Simulation summary

the strontium palladium gallium phosphide SrPd2GaP (space group I4mm) was studied in DFT-r2SCAN, where its formation enthalpy equals -0.86 eV/atom.
Within DFT-r2SCAN, WRuAl intermetallic (space group I4mm) is found to have a volumetric mass density of 12.13 g cm⁻³, a ⟨d_NN⟩ of 2.600 Å, a unit-cell edge length a of 2.942 Å, a c of 9.866 Å and an average W-site bond length (14 nearest neighbors) of 2.839 Å.
Within r²SCAN-L, the hafnium zirconium copper nitride Hf2ZrCuN (space group P4/mmm) is found to have a formation enthalpy of -0.73 eV/atom.
Sc3TiSn2N2 (space group P3m1) was studied in HSE12, where its electronic DOS in a window of about ±0.2 eV centered on the Fermi energy equals 0.285 states/eV per atom.
Within revTPSS, Ba3In2O5Se (space group P4/mmm) is found to have a hole effective mass m_h* harmonically averaged over directions of 0.754 mₑ.
ScLaNi4 intermetallic (space group F-43m) was studied in PBEsol+DMFT, where its largest persistent d-electron local moment in the paramagnet equals 0.033 μ_B, its largest instantaneous d-shell magnetic moment equals 1.023 μ_B and its quasiparticle mass renormalization equals 1.263.
Within PET-OMat-S (machine-learned potential), Zr4PdZn intermetallic (space group P4/mmm) (remark: without LO-TO splitting) is found to have a highest Γ-point phonon frequency of 203 cm-1.
Within DFT-r2SCAN, Zr3Ti3Ge2P (space group P-62m) is found to have an electronic DOS in a window of about ±0.2 eV centered on the Fermi energy of 0.323 states/eV per atom.
Within DFT-PBEsol, Ti6InGa intermetallic (space group P-6m2) is found to have a V/N of 16.6 Å3/atom.
Ca3EuSn8 intermetallic (space group P-3m1) was studied in DFT-PBEsol, where its stiffness matrix element C13 equals 27.89 GPa, its stiffness matrix element C33 equals 41.78 GPa, its stiffness matrix element C44 equals 27.58 GPa, its highest Γ-point phonon frequency of the simulation cell equals 174.5 cm-1, its largest local magnetic moment (spin contribution) equals 6.890 μ_B and its E_mix (ref. CaSn2 and EuSn2, both P-3m1) equals 2.279 meV/atom.
the calcium lead fluoride CaPbF6 (space group Fm-3m) (external pressure of 4 GPa) was studied in DFT-PBEsol, where its V/N equals 18.7 Å3/atom.
Zn2BiSbO6 (space group R-3) was studied in PBEsol+U+D3(BJ), where its calculated smallest direct gap equals 2.401 eV.
the hafnium zirconium titanium oxide HfZr2TiO8 (space group P-42m) (under biaxial strain of +1% in the (100) plane) was studied in GW (G0W0 from r²SCAN), where its calculated E_g equals 5.32 eV.
the cesium potassium sodium antimonide CsKNaSb (space group P-3m1) was studied in MACE-MPA-0 (machine-learned potential), where its compression modulus equals 12 GPa.
RhPtAl2 intermetallic (space group Pmmm) was studied in DFT-r2SCAN, where its V/N equals 13.8 Å3/atom.
Sb2Se2Te (space group R-3m) (uniaxial strain ε = -2% along [0001]) was studied in PET-OMat-S+D3(BJ) (machine-learned potential), where its strain energy per atom equals 0.789 meV/atom and its uniaxial stress (+ tensile, − compressive) equals -0.439 GPa.